Simulation summary

| Formula | Symmetry | Method | Result |
|---|---|---|---|
| HfNbO4 | I4_1md, no. 109 | r2SCAN | shear modulus of elasticity 85.8 GPa; modulus of elasticity 229 GPa; Poisson ratio (ν) 0.33; density 7.54 g cm⁻³; incompressibility K 231 GPa; universal anisotropy factor A_U 1.6 |
| SrAu2Sn2 | C2/m, no. 12 | r2SCAN | unscreened Drude plasma energy 5.59 eV; minimum Drude plasma frequency over polarization directions 5.30 eV; lowest plasmon energy 12.10 eV; localized surface plasmon resonance quality factor −ε_1/ε_2 at 633 nm 0.15; solar absorptance α_s (opaque) 40 %; visible light transmittance of a 10 nm film 30 % |